| Compound | Space group | Method | ρ [g/cm3] | Energy above the convex hull of competing phases [meV atom⁻¹] | Crystal binding energy relative to isolated atoms [eV per atom] | N(E$_{F}$) [per eV per atom] | experiment |
|---|---|---|---|---|---|---|---|
| AlTi$_{4}$N$_{3}$ MAX phase | - | DFT (r2SCAN) | 4.81 | -23 | 6.23 | 0.15 | density 4.77 g/cm³ (hexagonal, calculated from lattice parameters) |
| Rh$_{2}$Se$_{3}$ | #60 | DFT (r2SCAN) | 8.02 | -11 | 4.20 | 0.06 | - |